Computed values

formula, case, method, remark, stable charge across the gap of Si0.5Ge0.5 [e]
interstitial O at the interface between SiO2 and Si0.5Ge0.5(001) strained to the Si lattice, "7.0 Å into the Si0.5Ge0.5 from interface 2, bonded to 2 Si at charge 0", HSE06, one site in one model; shallow levels aren't counted, 0.00